Simulation summary

[r2SCAN] Ca5Ir2Bi (I4/mcm): electrons per atom (filled shells, Ir 5d) = 8.8, band centre from the Fermi level (filled shells, Ir 5d) = -1.93 eV, electrons per atom (filled shells, Bi 6s) = 1.9, band centre from the Fermi level (filled shells, Bi 6s) = -10.91 eV, electrons per atom (filled shells, Bi 6p) = 4.8, band centre from the Fermi level (filled shells, Bi 6p) = -2.37 eV